We ran HSE on Au2Sn2Sb in Cc and found that its computed VBM–CBM gap is 0.0 eV.
When KVCl2F in P4/mmm is calculated with r2SCAN+U shifted to the HSE06 gap, the RI (long-wavelength limit) is 1.67, the electronic dielectric constant is 2.80, the refractive index n (λ = 589 nm) is 1.69, the long-wavelength birefringence is 0.085, the optical anisotropy Δn (589 nm) is 0.092 and the Abbe number is 47.
When Sr2RhP in R3m is calculated with r2SCAN+rVV10, the reflectivity at 450 nm is 42 %, the reflectivity at 550 nm is 43 %, the reflectivity at 633 nm is 54 % and the reflectivity at 650 nm is 58 %.
We ran r2SCAN+U shifted to the HSE06 gap on Pb2NiPuO8 in Cmmm and found that its computed onset–gap separation (E_onset − E_gap) is 0.60 eV, its optical absorption edge at 10 μm⁻¹ (direct transitions only) is 3.63 eV, its direct absorption coefficient at 589 nm is 0.00 per μm and its maximum theoretical PV efficiency for a 0.5-micrometer-thick absorber (direct absorption only) is 4.1 %.
We ran r²SCAN on Pd2Cu3Zn3 in Pmmm and found that its C44 is 76.6 GPa, its C55 is 81.1 GPa and its C66 is 72.0 GPa.
When Sr5Mg4In in P4/mmm is calculated with r²SCAN, the free-carrier plasma frequency is 4.09 eV, the v_F,rms is 5.33 ×10⁵ m/s, the ρλ is 17.2 ×10⁻¹⁶ Ω m², the minimum plasma frequency is 3.69 eV, the maximum plasma frequency is 4.28 eV and the resistivity × MFP along the best axis is 15.5 ×10⁻¹⁶ Ω m².
We ran r²SCAN on Na2TiSi4O11 in I4/m and found that its bulk modulus K is 65 GPa.
We ran r²SCAN on MgHfRh2 in P4/mmm and found that its free-carrier plasma frequency is 2.95 eV, its v_F,rms is 6.64 ×10⁵ m/s, its ρλ is 38.8 ×10⁻¹⁶ Ω m², its minimum plasma frequency is 2.83 eV, its maximum plasma frequency is 3.00 eV and its resistivity × MFP along the best axis is 38.6 ×10⁻¹⁶ Ω m².